Crystal & Symmetry & Case & lab value & Functional & Formation enthalpy [eV per atom] \\
\hline
SrPb$_2$Bi$_2$ & P$\bar{3}$m1, #164 & - & - & r2SCAN & -0.43 \\
Cs$_2$RbAg$_3$Sb$_2$ & R$\bar{3}$m, #166 & - & - & r2SCAN & -0.41 \\
Ni$_2$SnP & Pnma, #62 & - & - & r2SCAN & -0.40 \\
CsLi$_3$F$_4$ & P$\bar{6}$2c, #190 & - & - & r2SCAN & -3.05 \\
NiAs-type nickel polonide & - & - & - & r2SCAN & 0.04 \\
AgAlTi$_2$S$_6$ & P$\bar{3}$1m, #162 & - & - & r2SCAN & -1.20 \\
Na$_2$Zr(O$_2$)$_3$ & P$\bar{6}$2m, #189 & - & - & r2SCAN & -1.54 \\
sodium triborate & I$\bar{4}$2d, #122 & - & Na2B6O10 (phase not stated): formation enthalpy = -1101.4 kcal/mol (298 K) & r²SCAN+rVV10 & -2.55 \\
In$_7$Ga$_3$Sn & I4mm, #107 & - & - & r2SCAN & 0.07 \\
SnCl2F2 & I4/mmm & - & - & rev-vdW-DF2 & -1.78 \\
KAg$_3$S$_2$ & P$\bar{3}$m1, #164 & - & - & r2SCAN & -0.48 \\
TiSe3 & P21/m & no spin & - & r²SCAN+rVV10 & -0.97 \\